First-principles data

Y2Pd6Sb3 (space group P-62m, no. 189) by optB86b-vdW -> density of states within about 0.4 eV of the Fermi level 0.441 states/eV per atom
Sc3Ir2Zn (110) surface (space group P4/mmm, no. 123), 9.0 Å slab by SG4 (remark: doubtful) -> density of states within about 0.2 eV of the Fermi level 0.725 states/eV per atom